A (001) slab of tetragonal As2HfMn4 [#136] (slab thickness = 9.4 Å) was studied in HSE06 hybrid DFT (remark: doubtful: it includes the strain energy of another functional's geometry), where its surface energy σ equals 0.2 J/m^2.

Within PET-OMat-S (machine-learned potential), a (11-20) slab of rhombohedral Cu3Ni [#166] (slab thickness = 5.0 Å) is found to have a surface energy σ of 1.9 J/m^2.

Within HSE06 hybrid DFT, a (10-10) slab of trigonal MgRh3Y2 [#164] (slab thickness = 8.1 Å) (remark: doubtful: it includes the strain energy of another functional's geometry) is found to have a surface energy σ of 1.6 J/m^2.

A (110) slab of tetragonal AgPdZr4 [#123] (slab thickness = 9.3 Å) was studied in r2SCAN+SOC (remark: doubtful: it includes the strain energy of another functional's geometry), where its surface energy σ equals 1.8 J/m^2.

Within PBEsol+D3, the (110) surface of Mg2SSe [I-42d] (12.3 Å film) (remark: doubtful: it includes the strain energy of another functional's geometry) is found to have a surface energy σ of 0.8 J/m^2.

Within r2SCAN meta-GGA, a (100) slab of tetragonal Ca2SrZn2 [#139] (slab thickness = 9.8 Å) is found to have a surface energy σ of 0.5 J/m^2.

A (11-20) slab of trigonal IrKS2 [#164] (slab thickness = 3.7 Å) was studied in r2SCAN meta-GGA, where its surface energy σ equals 0.7 J/m^2.

Within r2SCAN meta-GGA, a (11-20) slab of rhombohedral CsF6Re [#148] (slab thickness = 12.1 Å) is found to have a surface energy σ of 0.0 J/m^2.

A (110) slab of tetragonal Fe2MoV [#123] (slab thickness = 5.8 Å) was studied in SCAN+rVV10 (remark: doubtful: it includes the strain energy of another functional's geometry), where its surface energy σ equals 2.9 J/m^2.

Within HSE06 hybrid DFT, a (101) slab of tetragonal GeSb2Ti5 [#140] (slab thickness = 9.2 Å) (remark: doubtful: it includes the strain energy of another functional's geometry) is found to have a surface energy σ of 1.6 J/m^2.

Within r2SCAN+SOC, a (110) slab of monoclinic Au2Pd8Te [#12] (slab thickness = 11.6 Å) (remark: doubtful: it includes the strain energy of another functional's geometry) is found to have a surface energy σ of 1.5 J/m^2.

Within DFT (PBEsol), a (010) slab of monoclinic Mn3NaO6 [#12] (slab thickness = 8.4 Å) is found to have a surface energy σ of 1.3 J/m^2.

Within r2SCAN meta-GGA, a (110) slab of cubic Ca2HgSn [#225] (slab thickness = 8.0 Å) is found to have a surface energy σ of 0.7 J/m^2.

Within PET-OMAD-S (machine-learned potential), the (010) surface of GaAl3N2P2 [Cm] (5.2 Å film) is found to have a surface energy σ of 0.8 J/m^2.

A (100) slab of monoclinic Ni6PtZn2 [#12] (slab thickness = 3.8 Å) was studied in r2SCAN meta-GGA, where its surface energy σ equals 1.9 J/m^2.

Within r2SCAN+rVV10, a (11-20) slab of rhombohedral AlP3 [#166] (slab thickness = 10.6 Å) is found to have a surface energy σ of 1.0 J/m^2.

A (001) slab of orthorhombic FeSc6Zn5 [#71] (slab thickness = 20.6 Å) was studied in HSE06 hybrid DFT (remark: doubtful: it includes the strain energy of another functional's geometry), where its surface energy σ equals 1.4 J/m^2.

Within r2SCAN meta-GGA, a (11-20) slab of rhombohedral F6MoZn [#148] (slab thickness = 13.0 Å) is found to have a surface energy σ of 0.6 J/m^2.

A (100) slab of tetragonal BaFeP [#129] (slab thickness = 5.7 Å) was studied in TM (remark: doubtful: it includes the strain energy of another functional's geometry), where its surface energy σ equals 1.1 J/m^2.

Within DFT-LDA, a (100) slab of monoclinic AuCuRb2Te2 [#12] (slab thickness = 8.0 Å) (remark: doubtful: it includes the strain energy of another functional's geometry) is found to have a surface energy σ of 0.1 J/m^2.

Within DFT (PBEsol), the (010) surface of TbSeO3Cl [Pnma] (3.5 Å film) is found to have a surface energy σ of 0.4 J/m^2.

A (101) slab of tetragonal Mo4Rh5Zn [#123] (slab thickness = 8.1 Å) was studied in DFT (PBEsol), where its surface energy σ equals 3.0 J/m^2.

A (11-20) slab of rhombohedral CdS3Zn2 [#160] (slab thickness = 3.9 Å) was studied in r2SCAN+D4, where its surface energy σ equals 0.5 J/m^2.

Within DFT (PBEsol), a (110) slab of tetragonal CuHfZr2 [#123] (slab thickness = 8.9 Å) is found to have a surface energy σ of 1.9 J/m^2.

The (11-20) surface of BaZnSi [P63/mmc] (4.3 Å film) was studied in r2SCAN meta-GGA, where its surface energy σ equals 0.7 J/m^2.

A (110) slab of tetragonal Hf4Ru5Y [#123] (slab thickness = 9.1 Å) was studied in N12 (remark: doubtful: it includes the strain energy of another functional's geometry), where its surface energy σ equals 2.4 J/m^2.

The (010) surface of RuNi5 [Pmmn] (11.2 Å film) was studied in r2SCAN+rVV10, where its surface energy σ equals 2.8 J/m^2.

The (100) surface of Cs2PdH4 [P42/mnm] (12.2 Å film) was studied in r2SCAN meta-GGA, where its surface energy σ equals 0.2 J/m^2.

A (100) slab of tetragonal CoFePt [#107] (slab thickness = 5.3 Å) was studied in MS0 (remark: doubtful: it includes the strain energy of another functional's geometry), where its surface energy σ equals 2.0 J/m^2.

A (100) slab of orthorhombic AlBiO3 [#62] (slab thickness = 5.4 Å) was studied in DFT (PBEsol), where its surface energy σ equals 0.8 J/m^2.

A (100) slab of tetragonal HfMgSc [#129] (slab thickness = 6.3 Å) was studied in DFT (PBEsol), where its surface energy σ equals 1.4 J/m^2.

A (100) slab of orthorhombic Al2Ca3Si2 [#71] (slab thickness = 10.2 Å) was studied in DFT-LDA (remark: doubtful: it includes the strain energy of another functional's geometry), where its surface energy σ equals 1.3 J/m^2.